Simulation summary

formula  space group  case  theory  mean atomic volume [Å³/atom]
monoclinic ordered HfTe₀.₂₅Se₀.₇₅  Cc, monoclinic  Cc order with 38% unlike pairs  DFT-PBEsol  19.8